Computed values

## Mg segregated at the Σ5 (210)[001] symmetric tilt grain boundary in fcc Rh, substituted for Rh where the boundary is most open, one solute atom per 0.81 nm² of grain boundary
r²SCAN results
remark: this method missed its lab check
segregation energy from a substitutional site in bulk Rh (negative if bound): -0.43 eV